Computed values

Cd2Mg2SeTe3 (Amm2) by DFT-r2SCAN -> density 4.678 g/cm³, mean distance to the nearest neighbour 2.714 Å, lattice constant a 4.523 Å, lattice constant b 9.062 Å, lattice constant c 12.73 Å, mean distance from Cd to its 4 nearest neighbours 2.797 Å
PdPt2Sr4 (R-3m) by DFT-r2SCAN -> density 7.092 g/cm³, mean distance to the nearest neighbour 3.174 Å, lattice constant a 5.194 Å, lattice constant c 25.47 Å, mean distance from Sr to its 5 nearest neighbours 3.178 Å
SnSc2MgSi (Pmc21) by DFT-r2SCAN -> density 4.134 g/cm³, mean distance to the nearest neighbour 2.728 Å, lattice constant a 4.075 Å, lattice constant b 7.177 Å, lattice constant c 7.170 Å, mean distance from Sn to its 9 nearest neighbours 2.926 Å
Bi2SrBa3S (Immm) by DFT-HSE06 -> density 5.296 g/cm³, mean distance to the nearest neighbour 3.147 Å, lattice constant a 5.592 Å, lattice constant b 5.779 Å, lattice constant c 18.43 Å, mean distance from Sr to its 2 nearest neighbours 2.796 Å